Simulation summary

compound	space group	method	CIE 1976 lightness	a*	b*	CIE 1976 a,b chroma
Ta5Ga3	I4/mcm	r2SCAN meta-GGA	74	1	1	1